First-principles data

Task: estimate the PBEsol result for AsGaIn3PSb2 (space group No. 25) (ε_[001] = -2%, uniaxial).
Answer: longest distance from Ga to its first shell of neighbours 2.614 Å and mean transverse strain 0.711 %

Q: What does PBE give for Ag6GaBi (space group Pmm2) (-0.75% biaxial strain in the (001) plane)?
A: The longest distance from Ga to its first shell of neighbours is 3.141 Å and the strain normal to the (001) plane is 0.902 %.

Task: estimate the PBEsol result for Al2B3GaN6 (space group No. 8) (ε_[100] = +3%, uniaxial).
Answer: longest distance from Ga to its first shell of neighbours 1.912 Å and mean transverse strain -0.677 %

Q: What does r2SCAN give for InGa2AlSb4 (space group Pmm2)?
A: The longest distance from Ga to its first shell of neighbours is 2.677 Å.

Task: estimate the PBEsol result for GaInN3Sc (space group No. 44).
Answer: longest distance from Ga to its first shell of neighbours 1.990 Å

Task: estimate the PBE result for AlGa2InN6Y2 (space group No. 1).
Answer: longest distance from Ga to its first shell of neighbours 2.041 Å

Q: What does PBE give for AlGaTi2 (space group No. 47) (biaxially strained by -1% in the (001) plane) (remark: doubtful)?
A: The longest distance from Ga to its first shell of neighbours is 2.836 Å.

Task: estimate the PBEsol result for GaInN2 (space group No. 8) (ε_[001] = +1%, uniaxial).
Answer: longest distance from Ga to its first shell of neighbours 2.003 Å and mean transverse strain -0.316 %

Task: estimate the PBE result for GaAl2As3 (space group Cmcm) (at 6 GPa).
Answer: longest distance from Ga to its first shell of neighbours 2.469 Å and change in volume -8.308 %

Q: What does PBEsol give for GaAl4Sb5 (space group Imm2) (+0.75% biaxial strain in the (100) plane)?
A: The longest distance from Ga to its first shell of neighbours is 2.664 Å and the strain normal to the (100) plane is -0.465 %.

Task: estimate the PBEsol result for As4GaIn3 (space group No. 25) (biaxially strained by +1% in the (001) plane).
Answer: longest distance from Ga to its first shell of neighbours 2.519 Å and strain normal to the (001) plane -1.175 %

Q: What does PBEsol give for Al3Ga5N8 (space group No. 8) (ε_[001] = +1%, uniaxial)?
A: The longest distance from Ga to its first shell of neighbours is 1.968 Å and the mean transverse strain is -0.278 %.

Task: estimate the PBEsol result for Ga2Li2SSe3 (space group No. 8) (biaxially strained by +2% in the (001) plane).
Answer: longest distance from Ga to its first shell of neighbours 2.552 Å and strain normal to the (001) plane -1.915 %

Q: What does PBEsol give for InGa2P2As (space group Imm2)?
A: The longest distance from Ga to its first shell of neighbours is 2.440 Å.

Q: What does PBEsol give for GaInSe2 (space group No. 23) (ε_[010] = -0.5%, uniaxial)?
A: The longest distance from Ga to its first shell of neighbours is 3.376 Å and the mean transverse strain is 0.113 %.

Q: What does PBEsol give for Ga3InO6 (space group No. 8) (biaxially strained by -0.8% in the (100) plane)?
A: The longest distance from Ga to its first shell of neighbours is 2.129 Å and the strain normal to the (100) plane is 0.179 %.

Q: What does PBEsol give for InGa2Al3P6 (space group Pm) (+1.5% biaxial strain in the (010) plane)?
A: The longest distance from Ga to its first shell of neighbours is 2.402 Å and the strain normal to the (010) plane is -0.878 %.

Q: What does PBE give for Ga2AlAs2Sb (space group Cm) (-2.25% uniaxial strain along [001])?
A: The longest distance from Ga to its first shell of neighbours is 2.666 Å and the mean transverse strain is 0.719 %.

Task: estimate the PBE result for β-gallium sesquioxide (biaxially strained by +3% in the (001) plane).
Answer: longest distance from Ga to its first shell of neighbours 2.148 Å and strain normal to the (001) plane -1.546 %

Q: What does PBEsol give for InGa5P3As3 (space group Pm) (+3% uniaxial strain along [001])?
A: The longest distance from Ga to its first shell of neighbours is 2.485 Å and the mean transverse strain is -0.758 %.

Task: estimate the PBEsol result for Al7GaN8 (space group No. 25) (ε_[001] = +0.5%, uniaxial).
Answer: longest distance from Ga to its first shell of neighbours 1.947 Å and mean transverse strain -0.176 %

Q: What does r2SCAN give for ScInGa2Al2N6 (space group Cm) (-0.5% biaxial strain in the (100) plane)?
A: The longest distance from Ga to its first shell of neighbours is 2.012 Å and the strain normal to the (100) plane is 0.431 %.

Q: What does PBEsol give for Ga3In2N5 (space group No. 5) (ε_[010] = -3%, uniaxial)?
A: The longest distance from Ga to its first shell of neighbours is 1.967 Å.

Task: estimate the r2SCAN+D3(BJ) result for CdGa2As2 (space group Cmmm) (at 4 GPa).
Answer: longest distance from Ga to its first shell of neighbours 2.770 Å and change in volume -5.223 %

Q: What does PBE give for LaNiGa2 (space group Cmmm) (+2.4% uniaxial strain along [010])?
A: The longest distance from Ga to its first shell of neighbours is 2.594 Å and the mean transverse strain is -0.650 %.

Q: What does PBE give for AlGa2Sb3 (space group No. 44) (biaxially strained by +2.4% in the (001) plane)?
A: The longest distance from Ga to its first shell of neighbours is 2.719 Å and the strain normal to the (001) plane is -2.110 %.

Task: estimate the PBEsol result for Bi3Ga2In2Sb (space group No. 6) (biaxially strained by -3.6% in the (001) plane).
Answer: longest distance from Ga to its first shell of neighbours 2.983 Å and strain normal to the (001) plane 5.001 %

Task: estimate the r2SCAN+D3(BJ) result for B7GaN8 (space group No. 44) (P = 0.5 GPa).
Answer: longest distance from Ga to its first shell of neighbours 1.655 Å and change in volume -1.377 %

Q: What does PBEsol give for AlGa4InP6 (space group No. 8) (biaxially strained by +0.5% in the (100) plane)?
A: The longest distance from Ga to its first shell of neighbours is 2.388 Å and the strain normal to the (100) plane is -0.305 %.

Task: estimate the PBEsol result for CuGaMg4O6 (space group No. 10) (P = 8 GPa).
Answer: longest distance from Ga to its first shell of neighbours 1.909 Å and change in volume -4.999 %

Task: estimate the PBE result for Al2AsGaP2 (space group No. 8) (biaxially strained by +1% in the (001) plane).
Answer: longest distance from Ga to its first shell of neighbours 2.478 Å and strain normal to the (001) plane -0.419 %

Task: estimate the PBEsol result for Fe2Ga (space group No. 65) (P = 12 GPa).
Answer: longest distance from Ga to its first shell of neighbours 2.600 Å and change in volume -5.957 %